| Crystal | Space group | Functional | Remark | Energy of mixing ΔE_mix (reference states: Cs₂SCl₄Br₂ and Cs₂SI₄Br₂, both in space group I4/mmm) [meV/atom] |
|---|---|---|---|---|
| Cs2SI2Cl2Br2 | Fmmm | GGA-PBEsol | doubtful: the cell and its end members may not have kept one structure | -22.69 |